First-principles data

Task: estimate the the study of adsorption in BEEF-vdW (on RPBE's structures) result for the (10-10) surface of AlTa4C3 MAX phase.
Answer: spread of the adsorption energy of O over BEEF-vdW's ensemble 0.35 eV

Task: estimate the the study of adsorption in BEEF-vdW (on RPBE's structures) result for the (001) surface of TiScSb (P4/nmm).
Answer: spread of the adsorption energy of O over BEEF-vdW's ensemble 0.47 eV

Task: estimate the the study of adsorption in BEEF-vdW (on RPBE's structures) result for the (111) surface of WTi (Cmmm).
Answer: spread of the adsorption energy of O over BEEF-vdW's ensemble 0.24 eV, spread of the adsorption energy of N over BEEF-vdW's ensemble 0.32 eV and spread of the adsorption energy of N less that of O over BEEF-vdW's ensemble 0.40 eV

Q: What does the study of adsorption in BEEF-vdW (on RPBE's structures) give for the (001) surface of Al4Fe3 (I4/mmm)?
A: The spread of the adsorption energy of O over BEEF-vdW's ensemble is 0.37 eV, the spread of the adsorption energy of N over BEEF-vdW's ensemble is 0.33 eV and the spread of the adsorption energy of N less that of O over BEEF-vdW's ensemble is 0.28 eV.